Calculated properties

Cs2RbZrOF5 in I4mm | HSE06 | calculated band gap 6.4 eV